Computed values

Formula  Space group  Method  Result
HoCuS₂  No. 62  DFT (r2SCAN)  αh 1.41; hole polaron stabilization energy 47 meV; polaron-renormalised hole mass 1.2 m₀
DyBi₂O₄I  No. 123  DFT (r2SCAN)  αh 2.94; hole polaron stabilization energy 120 meV; polaron-renormalised hole mass 2.3 m₀
Sr₂Bi₂Te₅  No. 164  r2SCAN+rVV10 and r2SCAN  αh 1.26; hole polaron stabilization energy 19 meV; polaron-renormalised hole mass 0.81 m₀
niobium titanium phosphate (TiNb(PO₄)₃)  No. 161  DFT (r2SCAN)  αh 6.16
PtS2  Fd-3m  DFT (r2SCAN)  αh 0.218; hole polaron stabilization energy 8.7 meV; polaron-renormalised hole mass 2.2 m₀
SmBi₂O₄I  No. 123  DFT (r2SCAN)  αh 3.01; hole polaron stabilization energy 122 meV; polaron-renormalised hole mass 2.5 m₀
Mo₂Te₃Se  No. 156  r2SCAN+rVV10 and r2SCAN  αh 0.112; hole polaron stabilization energy 3.4 meV; polaron-renormalised hole mass 1.7 m₀
Ta₉NbO₂₅  No. 82  DFT (r2SCAN)  αh 8.03
zinc sulfide (ZnS)  No. 156  DFT (r2SCAN)  αh 1.12; hole polaron stabilization energy 48 meV; polaron-renormalised hole mass 1.3 m₀
Mg2(AsO4)F  Cc  DFT (r2SCAN)  αh 10.8
TmBi₂O₄I  No. 123  DFT (r2SCAN)  αh 2.91; hole polaron stabilization energy 119 meV; polaron-renormalised hole mass 2.2 m₀
bismuth selenite (Bi₂(SeO₃)₃)  No. 14  DFT (r2SCAN)  αh 11.7